Calculated properties

PBEsol on HSE06 geometries run on BN in F-43m, C on N's site next to Si on B's site, charge +1, spin 1/2, about C3v symmetry, nucleus: N with 4 B at 1.56 Å, 4.95 Å from the atom with the most spin, mean of 3 alike (remark: probably depends on the cell's size) finished: ¹⁴N Fermi contact hyperfine constant = 0.56 MHz, ¹⁴N anisotropic hyperfine constant b (A∥ = a + 2b) = 0.91 MHz, CQ(¹⁴N) = 0.09 MHz, local spin population from Voronoi analysis = 0.014 electrons
PBEsol on HSE06 geometries run on wurtzite AlN in P63mc, Ru on Al's site, charge 0, spin 1/2, about C1 symmetry, nucleus: N with 3 Al at 1.84 to 1.88 Å and 1 Ru at 2.02 Å, 2.02 Å from the atom with the most spin, the lower in isotropic coupling's size of 2 such finished: ¹⁴N Fermi contact hyperfine constant = 4.55 MHz, ¹⁴N anisotropic hyperfine constant b (A∥ = a + 2b) = 4.18 MHz, CQ(¹⁴N) = 1.76 MHz, local spin population from Voronoi analysis = 0.077 electrons
r²SCAN on HSE06 geometries run on wurtzite GaN in P63mc, Cd on Ga's site next to Cd on Ga's site, charge -1, spin 1/2, about Cs symmetry, nucleus: N with 3 Ga at 1.90 to 1.92 Å and 1 Cd at 2.17 Å, 3.32 Å from the atom with the most spin (remark: in a test radical the isotropic part was over 25% off the all-electron value) finished: ¹⁴N Fermi contact hyperfine constant = 10.1 MHz, ¹⁴N anisotropic hyperfine constant b (A∥ = a + 2b) = 6.14 MHz